## RbLi2CeBr6 (rubidium lithium cerium bromide) [R-3]
HSE06 results
sizes of the largest moments within atomic spheres (Ce): 0.99 μB

## MgFeV(P<sub>2</sub>O<sub>7</sub>)<sub>2</sub> [P1, triclinic]
HSE06 results
sizes of the largest moments within atomic spheres (Fe): 4.08 μB
sizes of the largest moments within atomic spheres (V): 1.52 μB